Simulation summary

| compound | space group | system | functional | energy of hydrolysis to H2S [eV per H₂O] |
|---|---|---|---|---|
| NiTa$_2$S$_6$ | Cc | anion: S | r2SCAN+rVV10 | -0.62 |
| InBi$_3$S$_6$ | P2$_1$/m | anion: S | r2SCAN+rVV10 | 0.04 |